an interstitially incorporated O2 molecule in amorphous indium-zinc oxide (In:Zn molar ratio of 1:5) was studied in DD-PBE0 (remark: a learned potential made the glass; not checked against measurements, and a related check on crystals missed), where its standard deviation of the (0/-2) charge transition level across sites adjacent to voids equals 0.25 eV and its standard deviation of the (0/-1) charge transition level across sites adjacent to voids equals 0.28 eV.